First-principles data

formula, case, theory, remark, shortest bond length Ti-O [Å], longest bond length Ti-O [Å]
"fluorinated anatase TiO2(001), with 4.7 terminal F per nm²", surface Ti atom (bonded to 5 O; 1.6 Å below the surface's top heavy atom; one of 3 alike), r2SCAN+rVV10, the real surface's full reconstruction is left out, 1.82, 1.92